ferroelectric orthorhombic hafnia, +1% isotropic strain within the (100) plane by r2SCAN meta-GGA => computed E_g (direct) 5.135 eV; vs measured: unstrained HfO2 (phase not stated): smallest direct gap 5.9 eV